Calculated properties

We ran GW (G₀W₀@PBEsol) on Sr₂Pb₃O₈ (C2/m) and found that its calculated band gap E_g is 2.27 eV.